DFT results

Calculations on NaTCM in #167 with r²SCAN yield a r2SCAN electronic dielectric constant of 2.66.

Calculations on zinc phosphorus triselenide in #163 with r²SCAN yield a r2SCAN electronic dielectric constant of 7.72.

Calculations on Ca1 Lu2 Se4 in #141 with r²SCAN yield a r2SCAN electronic dielectric constant of 6.20.

Calculations on As2 Na2 Si1 in #72 with r²SCAN yield a r2SCAN electronic dielectric constant of 7.02.

Calculations on Br3 Ge1 Li1 in #62 with r²SCAN yield a r2SCAN electronic dielectric constant of 4.42.

With r²SCAN, we obtain for Ag2 P2 Si1 in #122 a r2SCAN electronic dielectric constant of 12.49.

Calculations on potassium bromate in #160 with r²SCAN yield a r2SCAN electronic dielectric constant of 2.76.

With r²SCAN, we obtain for β-PbO in Pbcm a r2SCAN electronic dielectric constant of 6.21.

With r²SCAN, we obtain for Cl2 K5 S4 Sb1 in #38 a r2SCAN electronic dielectric constant of 2.90.

Calculations on Al1 In1 Te3 in #9 with r²SCAN yield a r2SCAN electronic dielectric constant of 8.02.

With r²SCAN, we obtain for LiTaSi2O7 in P21 a r2SCAN electronic dielectric constant of 2.97.

Calculations on double perovskite Ca2AlTaO6 with r²SCAN yield a r2SCAN electronic dielectric constant of 4.00.

Calculations on montroydite (mercury monoxide) in #62 with r²SCAN yield a r2SCAN electronic dielectric constant of 5.56.

Calculations on LiBeAs in P4/nmm with r²SCAN yield a r2SCAN electronic dielectric constant of 8.08.

Calculations on Ba2SrWO6 in R-3 with r²SCAN yield a r2SCAN electronic dielectric constant of 4.12.

Calculations on BaCN2 in R-3m with r²SCAN yield a r2SCAN electronic dielectric constant of 3.10.